compound  space group  system  functional  remark  result
the gas-phase reaction Ga(Me-amd)3 → Ga(Me-amd)2 + Me-amd  -  Me-amd: N,N'-dimethylacetamidinato  a collision-limit estimate on ωB97M-V//PBE0-D3(BJ)  not checked against measurements  upper limit of log10 k∞ (k∞ in s⁻¹) at 200 °C -18.6; upper limit of log10 k∞ (k∞ in s⁻¹) at 300 °C -11.6; upper limit of log10 k∞ (k∞ in s⁻¹) at 400 °C -6.8
gaseous SeCl3  -  name: selenium trichloride  binary-encounter-Bethe (BEB) theory on G0W0 levels//ωB97X-D3(BJ)  not checked against measurements  total EI cross section (70 eV) 14.6 Å²; total EI cross section (100 eV) 13.8 Å²; total EI cross section (200 eV) 10.5 Å²; total EI cross section (500 eV) 5.91 Å²; total EI cross section (1000 eV) 3.52 Å²
W(001)/o-Hf0.5Zr0.5O2/W(001) capacitor with an excess of 6.0 O/nm²  -  O atom (bonded to 1 Si at 1.65 Å, 2 Hf at 2.35 to 2.54 Å and 1 Zr at 2.40 Å; bonded to the added Si; 4.1 Å into the orthorhombic Hf0.5Zr0.5O2 from the electrode's outer plane that the polarization points towards) at Si on Zr's site (3.5 Å into the orthorhombic Hf0.5Zr0.5O2 from the electrode's outer plane that the polarization points towards) in a stack  r2SCAN ΔSCF  atoms' shifts narrowly missed their lab check; one small model of the interface; the stack has a lower, rebuilt form; atoms move off their sites; the oxide's binding energies are probably too high  O 1s BE (vs. EF, calibrated to one measured line) 532.40 eV
Br diffusion in bulk fcc Rh  -  -  r²SCAN  this method missed its lab check  relative stability of substitutional Br (energy above the lowest-energy Br state there) 0.00 eV; excess energy of the Br_Rh–V_Rh defect complex over the most favorable Br state there 0.70 eV
zinc-blende InP  F-43m  Bi on In's site, charge 0, atom: In with 4 P at 2.54 to 2.56 Å, 4.2 Å from the defect  r²SCAN  -  net Bader charge on In in the ground state 0.82 e; Bader charge difference Δq of In (defective minus pristine crystal) 0.00 e
wurtzite GaN  P63mc  Cd on Ga's site next to P on N's site, in its lowest form at each charge  r²SCAN  not checked against measurements  relaxation volume of the defect with charge 0 21.1 Å^3; slope of the defect formation energy versus biaxial strain in the (001) plane (tensile positive) for charge state 0 -350 meV/%; strain sensitivity of the defect formation energy under [100] uniaxial tensile stress, signed minimum over orientations (q = 0) -174 meV/%; strain derivative of the defect formation energy for uniaxial stress along [100] (tensile strain positive), charge state 0, maximum over defect orientations -90 meV/%
reaction CH2CH(CH2)O* + O* → CH2CH(CH)O* + OH* on the Ir(100) surface  -  -  rev-vdW-DF2  not checked against measurements  surface reaction energy ΔE, each adsorbate in its own cell -0.09 eV
gas-phase Ru(cod)(CO)2 + CH3OH oxidative addition yielding RuH(CH3O)(cod)(CO)2  -  cod: 1,5-cyclooctadiene  ωB97X-D3(BJ)  -  first reactant's Hirshfeld charge on ruthenium 0.24 e; r(O-H) for the reacting bond of reactant 2 0.96 Å; Mayer bond index for the O-H bond that reacts in the second reactant 0.98; q(O) (Hirshfeld, second reactant) -0.26 e
protonolysis reaction Ga(CH3)(OH)2(g) + H2O(g) → Ga(OH)3(g) + CH4(g)  -  -  ωB97M-V//ωB97X-D3(BJ)  -  Eckart transmission coefficient for the highest-energy transition state at 100 °C 4.9; Eckart transmission coefficient for the highest-energy transition state at 200 °C 2.4; Eckart transmission coefficient for the highest-energy transition state at 300 °C 1.8; Eckart transmission coefficient for the highest-energy transition state at 400 °C 1.5
Mo(CO)2* → Mo(CO)* + CO* on Si-terminated Mo5Si3(110)  -  -  harmonic transition-state theory on RPBE//rev-vdW-DF2  only an estimate, as no saddle converged  log10(kf/s⁻¹) at 200 °C 4.1; log10(kf/s⁻¹) at 300 °C 5.6; log10(kf/s⁻¹) at 400 °C 6.6; lg(k_rev/s⁻¹) at 300 °C, site-normalised, unit coverages 6.1
the aqueous cleavage of the Si-Si bond of SiF3-SiH2BH3⁻ (a cluster model of boron-doped silicon) by OH⁻  -  3 further explicit waters, etchant at 1 mol/L, associative path  LC-ωPBE-D3(BJ)/SMD//B3LYP-D4  this method missed its lab check; no saddle was found, so a constrained structure stands in for it; continuum solvation is poor at so high a charge  relative Gibbs energy of TS1 (Si-O bond forming and H transfer, 25 °C, separated reactants taken as zero) 43.9 kJ mol⁻¹
dissociation step *Ru(CO)4 → *Ru(CO)3 + *CO on the (0001) facet of Ru  -  -  harmonic transition-state theory on r2SCAN+rVV10//rev-vdW-DF2  the same calculation in rev-vdW-DF2 missed its lab check on barriers; a ligand is bound by another atom than usual; it probably has a faster way to split; an earlier saddle may be higher  log10(kf/s⁻¹) at 200 °C 9.8; log10(kf/s⁻¹) at 300 °C 10.5; log10(kf/s⁻¹) at 400 °C 11.0; lg(k_rev/s⁻¹) at 300 °C, site-normalised, unit coverages 5.8
interstitial O near the interface of amorphous Al2O3 on amorphous InGa3Zn2O8  -  3.6 Å into the amorphous Al2O3 from interface 1, bonded to 1 Al + 1 O at charge +1, bonded to 4 Al at charge -2  HSE06  one site in one model; a metastable level; this method missed its lab check; includes rebonding  mass-weighted structural difference between the equilibrium geometries in charge states 0 and -1 7.8 amu^½ Å
Ni2Al3  P-3m1  migration of the S interstitial, direction of highest diffusivity, parallel to the (001) plane, at equilibrium S replaces one Ni and pushes it off its site  r2SCAN + harmonic transition-state theory  not checked against measurements; the lowest interstitial has a host atom off its site, which may take a high barrier to reach; in the undisturbed crystal it would dissolve less, bind to vacancies more strongly and perhaps move faster; one saddle of the network is mostly a move of host atoms, with an assumed prefactor; reaching this path from the most stable site may cost more  log₁₀[D(100 °C)/(m² s⁻¹)] -17.3; log₁₀[D(400 °C)/(m² s⁻¹)] -12.6; log₁₀[D(800 °C)/(m² s⁻¹)] -10.5; diffusion Ea (local Arrhenius slope, 400 °C) 0.77 eV; log10 D0 (D0 in m²/s, T = 400 °C) -6.8
P  Cmce  black-phosphorus type, lattice parameters a < c < b, tensile strain along [010] with other stresses relaxed  r2SCAN+rVV10  past the first instability in r2SCAN+rVV10  transverse strain ε_[100] under an applied tensile strain of 7.5% -0.2 %; transverse strain ε_[100] under an applied tensile strain of 10% -0.3 %; transverse strain ε_[100] under an applied tensile strain of 12.5% -0.3 %; transverse strain ε_[100] under an applied tensile strain of 15% -0.3 %
an O vacancy with added 2 H near the interface of amorphous La2O3 on amorphous HfO2  -  0.5 Å into the amorphous HfO2 from interface 1  HSE06  one site in one model; the glass itself may hold the carrier; this method missed its lab check  0/-2 CTL referenced to the VBM of amorphous La2O3 4.27 eV
α-cristobalite SiO2(101) with 4.9 single silanols per nm²  -  band of the O-H stretch of weakly hydrogen-bonded OH bonded to Si (the higher in wavenumber of 2 such; 2 modes per cell) at the reacting site before the step O-HfCl3* + O → O-HfOCl2* + Cl (earlier: HfCl4 binds at O-H and loses Cl as HCl), 1.6 nm² cell  rev-vdW-DF2  -  average length of the stretching bonds 0.974 Å
cubic Y2O3  -  Ge_Y-Al_Y complex, charge -1, C1 symmetry, local vibrational mode: the 3rd highest of 3 found about its light atoms, mostly of atoms other than the defect's Al  PBEsol at r2SCAN's lattice  its lab check passed, but had no case like this; may lie within the host's longitudinal optical band  harmonic vibrational frequency 601 1/cm
hexagonal La2O3  P-3m1  H_i-Si_La complex, charge +1, spin 1/2, about C1 symmetry, nucleus: La with 7 O at 2.34 to 2.80 Å, 3.85 Å from the atom with the most spin  PBEsol on HSE06 geometries  hardly checked against measurements for such a metal; this charge is never the stable one; probably depends on the cell's size; the orbital term is left out, and may be large; the isotropic part lacks core polarization  isotropic HFCC for lanthanum-139 25.7 MHz; anisotropic ¹³⁹La hyperfine coupling constant b (A∥ = a + 2b) -0.34 MHz
H interstitial near the SiO2/Si(001) interface (model 2)  -  0.1 Å into Si from interface 1, 2 Si bonds at q = +1, 1 Si bonds at q = -1  TASK  one site in one model; includes a wider rearrangement of the stack; its rebonding leaves an atom further out short of a bond; its depth differs with its charge; the same calculation in HSE06 missed its lab check  effective correlation energy U (negative for negative-U behavior), charge state 0 -0.10 eV
In_4 on clean rutile TiO2(110)  -  most favorable lying-down configuration  r2SCAN+rVV10  depends on the slab's thickness  shortest In-In bond length in the cluster 3.16 Å; shortest adsorbate–O(surface) distance 2.29 Å; Q_Bader of the cluster 2.99 e; ms of the cluster (Hirshfeld, net) 0.0 Bohr magnetons; cluster–substrate binding energy excluding the relaxation of the detached cluster (positive = bound) 6.61 eV
shorted metal-ferroelectric-metal structure of Pca2_1 HfO2(001) with Ti-terminated TiN(111) as top and bottom electrodes  -  8 cation planes thick, rock-salt TiN strained to fit the film, abrupt single-domain model, polarization counted from cubic fluorite, with 1/2 O removed for each outermost cation at its top interface, polarized away from the top interface  spin-polarized r2SCAN+rVV10 on geometries relaxed without spin  not checked against measurements; includes any change in the interface's reconstruction  relative formation energy ΔEf (stoichiometric interface as zero, O2 reservoir at 0 K, uncorrected) 5.75 eV per O removed
product complex of the gas-phase protolysis Mo(CH2CHCH2)Cp(CO)2 + H2O2 → Mo(OOH)Cp(CO)2 + CH3CHCH2  -  S = 0  ωB97X-D3(BJ)  -  r(H–C) for the bond made in the reaction 1.10 Å; Mayer bond order of the new H–C bond made by the reaction 0.96
slab model of the monoclinic ZrO2 (-111) surface (P21/c, free-standing, 6 cation layers)  -  with 2 H2O taken up on each face, doped with 1 Ge for Zr per 44 Å² cell, dopants in the second cation layer  PBEsol on r2SCAN+rVV10 geometries  the same calculation in r2SCAN+rVV10 missed its lab check  E_seg(Ge) vs. slab center, negative means segregation is favored -0.111 eV per Ge